We ran r2SCAN on Ge substituting for Ga (site 2 of 4) in InGa2AsSb2 (P3m1) (1 in 12) (remark: doubtful) and found that its substitution energy E_sub is 1.04 eV. When Ge substituting for Ga (site 1 of 3) in In3Ga3Al2Sb8 (Cm, #8) (1 out of 9) is calculated with HSE06 (remark: doubtful: it includes the strain energy of another functional's geometry), the substitution energy E_sub is 1.33 eV. When I substituting for S (site 6 of 7) in W4S7Te (Pm, #6) (1 out of 28) is calculated with rVV10, the substitution energy E_sub is 2.34 eV. When Au substituting for Nb (11-fold site) in Nb5Si3 (Fmmm) (1 in 20) is calculated with HSE06 (remark: doubtful), the substitution energy E_sub is 2.61 eV. When In substituting for Ta in tantalum tetratelluride (TaTe4) (C2/c, #15) (1 out of 6) is calculated with PBEsol (remark: doubtful), the substitution energy E_sub is 1.84 eV. When V substituting for Hf in BaHfS3 (Cmmm) (1 in 6) is calculated with LDA (remark: doubtful: it includes the strain energy of another functional's geometry), the substitution energy E_sub is 2.80 eV. We ran r2SCAN on As substituting for Ge in Ca3ZnAl3Ge2 (P31m, #157) (1 out of 6) and found that its substitution energy E_sub is -0.78 eV. We ran r2SCAN on Si substituting for Ge (next to 6 Os and 3 Sc) in ScOsGe (P-62m, #189) (1 out of 9) and found that its substitution energy E_sub is -1.33 eV. When Si substituting for C (site 2 of 3) in Ti4VAl2C3 (R3m, #160) (1 out of 12) is calculated with HSE06, the substitution energy E_sub is 4.26 eV. We ran PET-OMAD-S (machine-learned potential) on Zn substituting for Cu in Cu2HgSnTe4 (I-42m) (1 in 8) and found that its substitution energy E_sub is -0.39 eV. We ran PET-OMat-S (machine-learned potential) on Mn substituting for Cu in Co4NiCu (P-6, #174) (1 out of 6) and found that its substitution energy E_sub is -0.21 eV. We ran SevenNet-0 (machine-learned potential) on Cd substituting for Y in yttrium hexaboride (YB6) (Pm-3m, #221) (1 out of 8) and found that its substitution energy E_sub is 4.46 eV. When Sn substituting for Cu in copper nitride (Cu3N) (Pm-3m, #221) (1 out of 24) is calculated with PET-OMat-S (machine-learned potential), the substitution energy E_sub is 0.88 eV. When La substituting for U in UCoAs2 (P4/nmm, #129) (1 out of 8) is calculated with PBEsol, the substitution energy E_sub is -1.07 eV. When Pb substituting for Ge in wurtz-stannite Ag2CdGeS4 (1 out of 4) is calculated with LDA (remark: doubtful: it includes the strain energy of another functional's geometry), the substitution energy E_sub is 1.09 eV. We ran HSE06 on As substituting for Co in Co2HfSi2 (I4/mmm, #139) (1 out of 10) and found that its substitution energy E_sub is 3.43 eV. We ran r2SCAN+D3(BJ) on Sn substituting for B (site 5 of 5) in MgB7 (Imma) (1 in 56) and found that its substitution energy E_sub is 6.83 eV. When S substituting for O (4-fold site) in calcium metagermanate perovskite (Pnma, #62) (1 out of 24) is calculated with WC (remark: doubtful: it includes the strain energy of another functional's geometry), the substitution energy E_sub is 4.35 eV. When Ba substituting for Sr in SrAgSi (P63/mmc) (1 in 8) is calculated with MS-PBEl (remark: doubtful: it includes the strain energy of another functional's geometry), the substitution energy E_sub is 0.13 eV. We ran PET-MAD-S 1.6 (machine-learned potential) on I substituting for Se in a sheet of ZrSeTe (1 out of 12) and found that its substitution energy E_sub is 0.10 eV. We ran rev-vdW-DF2 on Bi substituting for Te in Hf3S5Te (P3m1, #156) (1 out of 4) (remark: doubtful: it includes the strain energy of another functional's geometry) and found that its substitution energy E_sub is 1.24 eV. We ran optB88-vdW on In substituting for Ge (next to 2 Ir and 2 Ni) in La2Ni3IrGe4 (Cmm2, #35) (1 out of 12) (remark: doubtful: it includes the strain energy of another functional's geometry) and found that its substitution energy E_sub is 0.85 eV. When Ti substituting for Y in double perovskite Ba2YSbO6 (1 out of 4) is calculated with GAM (remark: doubtful: it includes the strain energy of another functional's geometry), the substitution energy E_sub is 2.96 eV. When Al substituting for Cd (next to 2 S and 2 Se) in Cd5ZnS4Se2 (Pmm2, #25) (1 out of 20) is calculated with r2SCAN+SOC (remark: doubtful: it includes the strain energy of another functional's geometry), the substitution energy E_sub is 0.15 eV. When In substituting for Ir (13-fold site) in Ir3Si (I4/mcm, #140) (1 out of 24) is calculated with OFR2 (remark: doubtful: it includes the strain energy of another functional's geometry), the substitution energy E_sub is 1.12 eV. When P substituting for Te in La2BiTe (R-3m, #166) (1 out of 7) is calculated with BLYP (remark: doubtful: it includes the strain energy of another functional's geometry), the substitution energy E_sub is 0.00 eV. We ran TM on Na substituting for Ge in alpha-PbO2-type germanium dioxide (1 out of 16) (remark: doubtful: it includes the strain energy of another functional's geometry) and found that its substitution energy E_sub is 6.88 eV. We ran HSE06 on N substituting for P in B1 indium phosphide (1 out of 16) (remark: doubtful) and found that its substitution energy E_sub is 1.27 eV. When Se substituting for Sb (next to 4 Ga) in Ga3Al2P3Sb2 (R3m, #160) (1 out of 8) is calculated with HSE06 (remark: doubtful: it includes the strain energy of another functional's geometry), the substitution energy E_sub is -0.11 eV. When Hf substituting for Ta (site 2 of 2) in Ta3Mo8 (C2/m, #12) (1 out of 9) is calculated with HSE06, the substitution energy E_sub is 0.47 eV. We ran PBEsol on Se substituting for C (site 2 of 2) in Hf8C3N2 (C2/m) (1 in 6) and found that its substitution energy E_sub is 2.57 eV. We ran r2SCAN on Br substituting for Se (site 1 of 7) in a sheet of In2Ga6Se7S (1 in 14) and found that its substitution energy E_sub is 1.35 eV.